PBEsol predicts that As4 Be1 Ge1 Hg1 Si1 (space group I$\bar{4}$, #82) (superlattice period 3 + 3) has a calculated energy band gap of 0.44 eV.